DFT results

Ca₃CdF₈ (space group Pm3̄m) by r2SCAN shifted to the HSE06 gap => threshold energy for direct absorption of 10 per micrometer 8.39 eV, direct optical absorption coefficient α at λ = 589 nm 0.00 per μm, maximum theoretical PV efficiency for a 0.5-micrometer-thick absorber (direct absorption only) 0.0 %
kuznetsovite (Hg₃(AsO₄)Cl) by r2SCAN shifted to the HSE06 gap => threshold energy for direct absorption of 10 per micrometer 3.55 eV, direct optical absorption coefficient α at λ = 589 nm 0.00 per μm, maximum theoretical PV efficiency for a 0.5-micrometer-thick absorber (direct absorption only) 1.3 %
Fr₂AgIrF₆ (space group Fm3̄m) by r2SCAN shifted to the HSE06 gap with spin–orbit coupling => threshold energy for direct absorption of 10 per micrometer 5.60 eV, direct optical absorption coefficient α at λ = 589 nm 0.00 per μm, maximum theoretical PV efficiency for a 0.5-micrometer-thick absorber (direct absorption only) 0.2 %
caesium sodium bismuth chloride (Cs₂NaBiCl₆) (space group Fm3̄m) by r2SCAN shifted to the HSE06 gap with spin–orbit coupling => threshold energy for direct absorption of 10 per micrometer 4.03 eV, direct optical absorption coefficient α at λ = 589 nm 0.00 per μm, maximum theoretical PV efficiency for a 0.5-micrometer-thick absorber (direct absorption only) 0.0 %
CsEuMnO₃ (space group Cmcm) by r2SCAN+U shifted to the HSE06 gap => threshold energy for direct absorption of 10 per micrometer 1.67 eV, maximum theoretical PV efficiency for a 0.5-micrometer-thick absorber (direct absorption only) 26.3 %
Cs2SrVCl6 (space group Fm-3m) by r2SCAN+U+rVV10 shifted to the HSE06 gap => threshold energy for direct absorption of 10 per micrometer 6.05 eV, direct optical absorption coefficient α at λ = 589 nm 0.00 per μm, maximum theoretical PV efficiency for a 0.5-micrometer-thick absorber (direct absorption only) 0.0 %
OsOBrCl (space group Imm2) by r2SCAN+rVV10 shifted to the HSE06 gap => threshold energy for direct absorption of 10 per micrometer 1.91 eV
NaLi3Pa4O12 (space group Im-3) by r2SCAN shifted to the HSE06 gap with spin–orbit coupling => threshold energy for direct absorption of 10 per micrometer 5.68 eV, direct optical absorption coefficient α at λ = 589 nm 0.00 per μm, maximum theoretical PV efficiency for a 0.5-micrometer-thick absorber (direct absorption only) 0.0 %
FeF3 (space group Fd-3m) by r2SCAN+U shifted to the HSE06 gap => threshold energy for direct absorption of 10 per micrometer 5.40 eV, direct optical absorption coefficient α at λ = 589 nm 0.00 per μm, maximum theoretical PV efficiency for a 0.5-micrometer-thick absorber (direct absorption only) 0.0 %
Sr₂YAsO₆ (space group Fm3̄m) by r2SCAN shifted to the HSE06 gap => threshold energy for direct absorption of 10 per micrometer 7.00 eV, direct optical absorption coefficient α at λ = 589 nm 0.00 per μm, maximum theoretical PV efficiency for a 0.5-micrometer-thick absorber (direct absorption only) 0.0 %
Fr₂NaHoBr₆ (space group Fm3̄m) by r2SCAN+rVV10 shifted to the HSE06 gap => threshold energy for direct absorption of 10 per micrometer 5.90 eV, direct optical absorption coefficient α at λ = 589 nm 0.00 per μm, maximum theoretical PV efficiency for a 0.5-micrometer-thick absorber (direct absorption only) 0.0 %
Rb3HSe (space group Pm-3m) by r2SCAN+rVV10 shifted to the HSE06 gap => threshold energy for direct absorption of 10 per micrometer 4.05 eV, direct optical absorption coefficient α at λ = 589 nm 0.00 per μm, maximum theoretical PV efficiency for a 0.5-micrometer-thick absorber (direct absorption only) 1.5 %
In₃PaF₈ (space group Pm3̄m) by r2SCAN shifted to the HSE06 gap => threshold energy for direct absorption of 10 per micrometer 3.19 eV, direct optical absorption coefficient α at λ = 589 nm 0.00 per μm, maximum theoretical PV efficiency for a 0.5-micrometer-thick absorber (direct absorption only) 3.5 %
NaBa₂AmO₆ (space group Fm3̄m) by r2SCAN shifted to the HSE06 gap => threshold energy for direct absorption of 10 per micrometer 4.56 eV, direct optical absorption coefficient α at λ = 589 nm 0.00 per μm, maximum theoretical PV efficiency for a 0.5-micrometer-thick absorber (direct absorption only) 0.0 %
Ag₅CoF₈ (space group I4̄) by r2SCAN+U shifted to the HSE06 gap => threshold energy for direct absorption of 10 per micrometer 1.62 eV, direct optical absorption coefficient α at λ = 589 nm 37 per μm, maximum theoretical PV efficiency for a 0.5-micrometer-thick absorber (direct absorption only) 31.8 %
Cs₆VCl₈ (space group Fm3̄m) by r2SCAN+U+rVV10 shifted to the HSE06 gap => threshold energy for direct absorption of 10 per micrometer 6.70 eV, direct optical absorption coefficient α at λ = 589 nm 0.00 per μm, maximum theoretical PV efficiency for a 0.5-micrometer-thick absorber (direct absorption only) 0.1 %
CdUF₆ (space group Fm3̄m) by r2SCAN+U shifted to the HSE06 gap => threshold energy for direct absorption of 10 per micrometer 7.14 eV, direct optical absorption coefficient α at λ = 589 nm 0.00 per μm, maximum theoretical PV efficiency for a 0.5-micrometer-thick absorber (direct absorption only) 0.1 %
K₆FeBr₈ (space group I4/mmm) by r2SCAN+U+rVV10 shifted to the HSE06 gap => threshold energy for direct absorption of 10 per micrometer 5.07 eV, direct optical absorption coefficient α at λ = 589 nm 0.00 per μm, maximum theoretical PV efficiency for a 0.5-micrometer-thick absorber (direct absorption only) 0.0 %
ZnInF₃ (space group Pm3̄m) by r2SCAN shifted to the HSE06 gap => threshold energy for direct absorption of 10 per micrometer 4.01 eV, direct optical absorption coefficient α at λ = 589 nm 0.00 per μm, maximum theoretical PV efficiency for a 0.5-micrometer-thick absorber (direct absorption only) 0.0 %
cubic spinel zinc orthogermanate by r2SCAN shifted to the HSE06 gap => threshold energy for direct absorption of 10 per micrometer 4.85 eV, direct optical absorption coefficient α at λ = 589 nm 0.00 per μm, maximum theoretical PV efficiency for a 0.5-micrometer-thick absorber (direct absorption only) 0.1 %
Ca₆MnO₈ (space group Fm3̄m) by r2SCAN+U shifted to the HSE06 gap => threshold energy for direct absorption of 10 per micrometer 4.29 eV, direct optical absorption coefficient α at λ = 589 nm 0.00 per μm, maximum theoretical PV efficiency for a 0.5-micrometer-thick absorber (direct absorption only) 0.0 %
Cd4Al6MoO16 (space group I-43m) by r2SCAN shifted to the HSE06 gap => threshold energy for direct absorption of 10 per micrometer 5.91 eV, direct optical absorption coefficient α at λ = 589 nm 0.00 per μm, maximum theoretical PV efficiency for a 0.5-micrometer-thick absorber (direct absorption only) 0.0 %
Fr2LaInCl6 (space group Fm-3m) by r2SCAN+rVV10 shifted to the HSE06 gap => threshold energy for direct absorption of 10 per micrometer 4.13 eV, direct optical absorption coefficient α at λ = 589 nm 0.00 per μm, maximum theoretical PV efficiency for a 0.5-micrometer-thick absorber (direct absorption only) 0.0 %
Sr₃CdRhO₆ (space group R3̄c) by r2SCAN shifted to the HSE06 gap => threshold energy for direct absorption of 10 per micrometer 1.63 eV, maximum theoretical PV efficiency for a 0.5-micrometer-thick absorber (direct absorption only) 22.1 %
Fr2LiBiBr6 (space group Fm-3m) by r2SCAN+rVV10 shifted to the HSE06 gap => threshold energy for direct absorption of 10 per micrometer 4.15 eV, direct optical absorption coefficient α at λ = 589 nm 0.00 per μm, maximum theoretical PV efficiency for a 0.5-micrometer-thick absorber (direct absorption only) 0.0 %
K₂UTaO₆ (space group Fm3̄m) by r2SCAN+U shifted to the HSE06 gap => threshold energy for direct absorption of 10 per micrometer 4.94 eV, direct optical absorption coefficient α at λ = 589 nm 0.00 per μm, maximum theoretical PV efficiency for a 0.5-micrometer-thick absorber (direct absorption only) 0.0 %
Fr₃CoH₆ (space group Fm3̄m) by r2SCAN shifted to the HSE06 gap => threshold energy for direct absorption of 10 per micrometer 5.83 eV, direct optical absorption coefficient α at λ = 589 nm 0.00 per μm, maximum theoretical PV efficiency for a 0.5-micrometer-thick absorber (direct absorption only) 0.0 %
Cs₂KTmF₆ (space group Fm3̄m) by r2SCAN shifted to the HSE06 gap => threshold energy for direct absorption of 10 per micrometer 9.81 eV, direct optical absorption coefficient α at λ = 589 nm 0.00 per μm, maximum theoretical PV efficiency for a 0.5-micrometer-thick absorber (direct absorption only) 0.0 %
Mg₃NF₃ (space group Pm3̄m) by r2SCAN shifted to the HSE06 gap => threshold energy for direct absorption of 10 per micrometer 6.36 eV, direct optical absorption coefficient α at λ = 589 nm 0.00 per μm, maximum theoretical PV efficiency for a 0.5-micrometer-thick absorber (direct absorption only) 0.0 %
Mg6FeO8 (space group Fm-3m) by r2SCAN+U shifted to the HSE06 gap => threshold energy for direct absorption of 10 per micrometer 4.46 eV, direct optical absorption coefficient α at λ = 589 nm 0.00 per μm, maximum theoretical PV efficiency for a 0.5-micrometer-thick absorber (direct absorption only) 0.3 %
Na₆SrCl₈ (space group Fm3̄m) by r2SCAN+rVV10 shifted to the HSE06 gap => threshold energy for direct absorption of 10 per micrometer 7.31 eV, direct optical absorption coefficient α at λ = 589 nm 0.00 per μm, maximum theoretical PV efficiency for a 0.5-micrometer-thick absorber (direct absorption only) 0.0 %
Tl2PaTaO6 (space group Fm-3m) by r2SCAN shifted to the HSE06 gap => threshold energy for direct absorption of 10 per micrometer 4.03 eV, direct optical absorption coefficient α at λ = 589 nm 0.00 per μm, maximum theoretical PV efficiency for a 0.5-micrometer-thick absorber (direct absorption only) 1.2 %